Computed values

HSE06 run on In4NPAs2 (Pmm2), Ge substituting for P, 1 in 4 (remark: doubtful: it includes the strain energy of another functional's geometry) finished: substitutional energy = 1.63 eV
r²SCAN+D3(BJ)-ATM run on YAgZrS4 (Imma), point defect I_S (next to 1 Ag, 2 Y and 1 Zr), 1/16 substitution finished: substitutional energy = 0.88 eV
r²SCAN+SOC run on As3Se4, Sb substituting for As (site 1 of 2) in a sheet, 1 in 12 (remark: doubtful: it includes the strain energy of another functional's geometry) finished: substitutional energy = -0.23 eV
optB86b-vdW run on CaYS2 (P63/mmc), point defect Sr_Ca, 1/8 substitution (remark: doubtful: it includes the strain energy of another functional's geometry) finished: substitutional energy = 0.08 eV
HSE06+D3(BJ) run on Ni2PTe2 (P63/mmc), point defect Fe_Ni, 1/12 substitution finished: substitutional energy = 1.25 eV
PET-OMAD-S (machine-learned potential) run on La2Ir4ZnGe3 (P-4m2), point defect Hg_Zn, 1/4 substitution finished: substitutional energy = 0.98 eV
HSE06 run on La6SnBi (P4/mmm), point defect In_Sn, 1/4 substitution finished: substitutional energy = 0.74 eV
r2SCAN run on AgInSnTe4 (I-4), point defect Nb_Sn, 1/5 substitution finished: substitutional energy = 0.36 eV
PBEsol run on Ge3SiC (Cm), point defect N_C (next to 3 Ge and 1 Si), 1/6 substitution finished: substitutional energy = -0.58 eV
r2SCAN run on ordered RhGe0.75Si0.25 (Pm), point defect Pb_Ge (site 3 of 3), 1/12 substitution finished: substitutional energy = 1.24 eV
vdW-DF-cx run on permingeatite (Cu3SbSe4), point defect Ir_Sb, 1/4 substitution (remark: doubtful: it includes the strain energy of another functional's geometry) finished: substitutional energy = 0.98 eV
WC run on Ga2AlAs3 (C2), Si substituting for As (site 2 of 3), 1 in 24 (remark: doubtful: it includes the strain energy of another functional's geometry) finished: substitutional energy = 1.48 eV
r2SCAN run on Ga3Al2P2As3 (C2), point defect Fe_Ga (next to 3 As and 1 P), 1/9 substitution finished: substitutional energy = 1.65 eV
r²SCAN+D3(BJ)-ATM run on vacancy-ordered double perovskite Rb2HfCl6 (Fm-3m), point defect Sc_Hf, 1/4 substitution finished: substitutional energy = 2.10 eV
PBEsol run on Hf3Ti2Ge3 (P63/mcm), point defect Si_Ge, 1/12 substitution finished: substitutional energy = -0.18 eV
GAM run on MnSb2Te4 (P-1), point defect Cu_Mn (site 2 of 2), 1/4 substitution (remark: not the ground state; doubtful: it includes the strain energy of another functional's geometry) finished: substitutional energy = 1.37 eV
optB88-vdW run on Ti2AlC MAX phase (P63/mmc), point defect Pt_Al, 1/8 substitution (remark: doubtful: it includes the strain energy of another functional's geometry) finished: substitutional energy = -0.25 eV
r2SCAN run on RhIn2S4 (Imma), point defect N_S (next to 3 In and 1 Rh), 1/16 substitution finished: substitutional energy = 1.79 eV
optB88-vdW run on Ba2TlNbO6 (I4/m), point defect Hg_Tl, 1/4 substitution finished: substitutional energy = 1.93 eV
r²SCAN+rVV10 run on corundum-type In2O3 (R-3c), Na substituting for In, 1 in 16 finished: substitutional energy = 4.80 eV
PBEsol run on HfSn2PtS8 (P3m1), point defect Se_S (site 6 of 8), 1/24 substitution (remark: doubtful: it includes the strain energy of another functional's geometry) finished: substitutional energy = 0.22 eV
LDA run on tetragonal MoGe2, point defect Pb_Mo, 1/9 substitution (remark: doubtful: it includes the strain energy of another functional's geometry) finished: substitutional energy = 4.85 eV
TM run on Hf8Al2C3N3 (P-3m1), P substituting for N (site 2 of 2), 1 in 9 (remark: doubtful: it includes the strain energy of another functional's geometry) finished: substitutional energy = 2.69 eV
PET-OMat-S (machine-learned potential) run on Mg3Ir3ZnGa2 (P-62m), Pt substituting for Ir, 1 in 9 finished: substitutional energy = -0.59 eV